Simulation summary

Compound, System, Functional, Remark, "Lowest-energy removal cost among the sites examined, any ligands taken off the surface [eV]"
initially clean SrO-terminated tetragonal SrTiO3(001) slab with 7.4 HBr per square nanometre adsorbed, "removal of one surface atom as H2O(g), simulation cell with a 1.21 nm² cross-section parallel to the surface", RPBE//r2SCAN+rVV10, "not checked against measurements; a rebuilt layer, which a real surface needn't reach; an upper bound", 0.50